- (100) NiCo₂Si₆ surface in I4/mmm, thickness t = 3.8 Å: DFT-LDA DOS within ~0.2 eV of EF 0.534 states/eV per atom
- Ni₂GeSi, (100) film, about 9 Å thick, with titanium in place of the outermost germanium: DFT (PBEsol) ⟨dNN⟩ 2.336 Å, height difference Δz between the highest and lowest atoms 7.846 Å, nearest-neighbor distance between a substituted site and the rest of the film 2.475 Å
- (112̄0) Al₂Co surface in P3̄m1, thickness t = 6.9 Å: DFT-LDA WF 4.33 eV
- (010) NiPtGeSi surface in Pmc2₁, thickness t = 5.9 Å: DFT-LDA WF 4.82 eV